First-principles data

HSE06 ΔSCF on r2SCAN geometries predicts that an O atom (neighbours Ga at 1.88 Å (which has 5 O), Zn at 1.96 Å (4 O), Zn at 2.02 Å (4 O), In at 2.23 Å (6 O)) in a-InGaZnO₄ cooled at a rate of 3 × 10¹² K/s (defect-free, quenched sample 1) (remark: not checked against measurements; a learned potential made the glass) has an O 1s BE shift vs. mean O BE of the defect-free film of 0.48 eV.